Simulation summary

Within r²SCAN+rVV10, tetragonal (P42/nmc) ZrO₂ doped with 6.25 at.% Si (cation basis) (clamped to the polar phase's (111) plane at +2% biaxial strain, in its own lowest orientation, one quasi-random Zr30Si2O64 cell) (remark: this method missed its lab check; the tetragonal cell is distorted, and is tetragonal only on average) is found to have an energy difference with respect to the film in the monoclinic phase of -56.6 meV per formula unit.
tetragonal (P42/nmc) Hf₀.₅Zr₀.₅O₂ doped with 6.25 at.% Si (cation basis) (clamped to the polar phase's (111) plane at -3% biaxial strain, in its own lowest orientation, one quasi-random Hf15Zr15Si2O64 cell) was studied in HSE06 on r²SCAN+rVV10 geometries (remark: the same calculation in r2SCAN+rVV10 missed its lab check; the monoclinic phase is strongly distorted; the tetragonal cell is distorted, and is tetragonal only on average), where its energy difference with respect to the film in the monoclinic phase equals -29.5 meV per formula unit.